{"formula": "Nb3Mo5 intermetallic", "sg": "Im-3m", "case": "neutral molybdenum-site vacancy (V_Mo) (next to 2 Mo and 6 Nb), supercell size: 32 atoms", "xc": "r2SCAN+SOC", "mean density of states in a window of roughly ±0.4 eV centred on EF [states/eV per atom]": 0.646}
{"formula": "IrNi8 intermetallic", "sg": "I4/mmm", "case": "neutral interstitial hydrogen atom (H_i), supercell size: 27 atoms", "xc": "DFT (PBEsol)", "mean density of states in a window of roughly ±0.4 eV centred on EF [states/eV per atom]": 1.430, "spin polarization P close to the Fermi level [%]": -45.30, "net μ_spin per cell [μ_B]": 16.81, "highest spin moment of any atom [μ_B]": 0.708}
{"formula": "Mg7Zn", "sg": "P-6m2", "case": "neutral Zn vacancy, 48-atom cell", "xc": "HISS", "remark": "doubtful", "mean density of states in a window of roughly ±0.4 eV centred on EF [states/eV per atom]": 0.272}
{"formula": "Sc4Au3In intermetallic", "sg": "C2/m", "xc": "r2SCAN meta-GGA", "mean density of states in a window of roughly ±0.4 eV centred on EF [states/eV per atom]": 0.729}
{"formula": "Mg3Y3Ag2Zn", "sg": "P31m", "case": "neutral Mg-on-Ag antisite, 27-atom cell", "xc": "AM05", "mean density of states in a window of roughly ±0.4 eV centred on EF [states/eV per atom]": 0.788}
{"formula": "TaWV2S8", "sg": "P-6m2", "case": "neutral S vacancy (site 4 of 4), 36-atom cell", "xc": "HSE06+D3(BJ)", "mean density of states in a window of roughly ±0.4 eV centred on EF [states/eV per atom]": 0.193, "spin polarization P close to the Fermi level [%]": 16.14, "net μ_spin per cell [μ_B]": 6.117, "highest spin moment of any atom [μ_B]": 1.173}
{"formula": "CaScBi2 intermetallic", "sg": "R-3m", "xc": "TM", "mean density of states in a window of roughly ±0.4 eV centred on EF [states/eV per atom]": 0.591}
{"formula": "PdAl2 intermetallic", "sg": "Pnma", "case": "aluminum-site gallium (Ga_Al) (10-fold site), 1 out of 16", "xc": "HISS", "mean density of states in a window of roughly ±0.4 eV centred on EF [states/eV per atom]": 0.159}
{"formula": "ordered BaAg2Sn0.5Ge1.5", "sg": "P-4m2", "case": "neutral silver-site vacancy (V_Ag) (site 3 of 3), supercell size: 40 atoms", "xc": "HSE12s", "mean density of states in a window of roughly ±0.4 eV centred on EF [states/eV per atom]": 0.435}
{"formula": "Sr2Ag4GaSn3 intermetallic", "sg": "C222", "case": "strontium-site barium (Ba_Sr), 1 out of 6", "xc": "r2SCAN+SOC", "mean density of states in a window of roughly ±0.4 eV centred on EF [states/eV per atom]": 0.440}
{"formula": "AlNbCN", "sg": "P3m1", "case": "neutral Nb interstitial, 36-atom cell", "xc": "N12", "mean density of states in a window of roughly ±0.4 eV centred on EF [states/eV per atom]": 0.269}
{"formula": "Ca2PdCuAl4", "sg": "Amm2", "case": "neutral Al vacancy (12-fold site), 32-atom cell", "xc": "r2SCAN+D3(BJ)-ATM", "mean density of states in a window of roughly ±0.4 eV centred on EF [states/eV per atom]": 0.405}
{"formula": "zirconium copper germanide (ZrCuGe)", "sg": "P4/nmm", "case": "copper-site nickel (Ni_Cu), 1 out of 8", "xc": "DFT (PBEsol)", "mean density of states in a window of roughly ±0.4 eV centred on EF [states/eV per atom]": 0.412}
{"formula": "vanadium manganese arsenide (VMn2As)", "sg": "Fm-3m", "case": "arsenic-site phosphorus (P_As), 1 out of 8", "xc": "DFT (PBEsol)", "mean density of states in a window of roughly ±0.4 eV centred on EF [states/eV per atom]": 0.526}
{"formula": "Ta2Sn3S2Se8", "sg": "P3m1", "xc": "rVV10", "mean density of states in a window of roughly ±0.4 eV centred on EF [states/eV per atom]": 0.347}
{"formula": "Sc4Pd2Al intermetallic", "sg": "R-3m", "case": "neutral palladium-site vacancy (V_Pd), supercell size: 28 atoms", "xc": "DFT (PBEsol)", "mean density of states in a window of roughly ±0.4 eV centred on EF [states/eV per atom]": 0.951}
{"formula": "zirconium nickel phosphide (Zr2Ni2P3)", "sg": "P-1", "xc": "BEEF-vdW", "mean density of states in a window of roughly ±0.4 eV centred on EF [states/eV per atom]": 0.457}
{"formula": "CoPt2Pd", "sg": "P4/mmm", "case": "Au substituting for Pd, 1 in 8", "xc": "MS0", "mean density of states in a window of roughly ±0.4 eV centred on EF [states/eV per atom]": 0.879, "spin polarization P close to the Fermi level [%]": 11.11, "highest spin moment of any atom [μ_B]": 2.185}
{"formula": "nickel hafnium germanide (Ni2HfGe2)", "sg": "I4/mmm", "xc": "HSE12s", "mean density of states in a window of roughly ±0.4 eV centred on EF [states/eV per atom]": 0.358}
{"formula": "Ge5Si9C2", "sg": "Pmm2", "xc": "HSE12s", "mean density of states in a window of roughly ±0.4 eV centred on EF [states/eV per atom]": 0.012}
{"formula": "FeCo3B4", "sg": "Pm", "case": "Cu substituting for Co (site 3 of 3), 16.7% Cu", "xc": "DFT-LDA", "mean density of states in a window of roughly ±0.4 eV centred on EF [states/eV per atom]": 0.496, "spin polarization P close to the Fermi level [%]": -9.36, "net μ_spin per cell [μ_B]": 0.564, "highest spin moment of any atom [μ_B]": 0.344}
{"formula": "hafnium niobium vanadium oxide (HfNb2VO8)", "sg": "Cmmm", "xc": "mBEEF", "mean density of states in a window of roughly ±0.4 eV centred on EF [states/eV per atom]": 0.163, "spin polarization P close to the Fermi level [%]": 96.67, "highest spin moment of any atom [μ_B]": 1.966}
{"formula": "yttrium boride (YB6)", "sg": "Pm-3m", "case": "yttrium-site iridium (Ir_Y), 1 out of 4", "xc": "r2SCAN meta-GGA", "mean density of states in a window of roughly ±0.4 eV centred on EF [states/eV per atom]": 0.131}
{"formula": "ordered Ba0.75Sr0.25Mg2", "sg": "R3m", "case": "magnesium-site calcium (Ca_Mg) (site 4 of 4), 1 out of 32", "xc": "HSE06 hybrid DFT", "mean density of states in a window of roughly ±0.4 eV centred on EF [states/eV per atom]": 0.767}
{"formula": "γ′-Co4N", "case": "cobalt-site nickel (Ni_Co) (12-fold site), 1 out of 32", "xc": "TM", "mean density of states in a window of roughly ±0.4 eV centred on EF [states/eV per atom]": 1.030, "spin polarization P close to the Fermi level [%]": -72.98, "net μ_spin per cell [μ_B]": 49.61, "highest spin moment of any atom [μ_B]": 1.994}
{"formula": "CuPt-type PdAg", "xc": "r2SCAN+D3(BJ)-ATM+SOC", "mean density of states in a window of roughly ±0.4 eV centred on EF [states/eV per atom]": 0.442}
{"formula": "iron nickel boride (Fe5Ni3B4)", "sg": "Amm2", "case": "neutral iron on the nickel site (Fe_Ni) (next to 4 B, 5 Fe and 6 Ni), supercell size: 36 atoms", "xc": "HSE12s", "mean density of states in a window of roughly ±0.4 eV centred on EF [states/eV per atom]": 0.269, "spin polarization P close to the Fermi level [%]": -23.20, "net μ_spin per cell [μ_B]": 51.59, "highest spin moment of any atom [μ_B]": 3.313}
{"formula": "MoIr6Rh intermetallic", "sg": "P-6m2", "case": "neutral interstitial nitrogen atom (N_i), supercell size: 24 atoms", "xc": "DFT (PBEsol)", "mean density of states in a window of roughly ±0.4 eV centred on EF [states/eV per atom]": 0.893}
{"formula": "V5B2Ge", "sg": "Fmmm", "case": "germanium-site gallium (Ga_Ge), 1 out of 4", "xc": "r2SCAN meta-GGA", "mean density of states in a window of roughly ±0.4 eV centred on EF [states/eV per atom]": 0.472}
{"formula": "Mn4CoPd2Ni", "sg": "I4/mmm", "xc": "HISS", "mean density of states in a window of roughly ±0.4 eV centred on EF [states/eV per atom]": 0.279, "spin polarization P close to the Fermi level [%]": -30.32, "highest spin moment of any atom [μ_B]": 4.128}
{"formula": "lautite (CuAsS)", "sg": "Pnma", "case": "sulfur-site chlorine (Cl_S), 1 out of 8", "xc": "HSE06 hybrid DFT", "mean density of states in a window of roughly ±0.4 eV centred on EF [states/eV per atom]": 0.139}
{"formula": "ordered Hf2Ge0.5Si0.5", "sg": "I422", "case": "neutral germanium-site vacancy (V_Ge), supercell size: 24 atoms", "xc": "vdW-DF-cx", "mean density of states in a window of roughly ±0.4 eV centred on EF [states/eV per atom]": 0.559}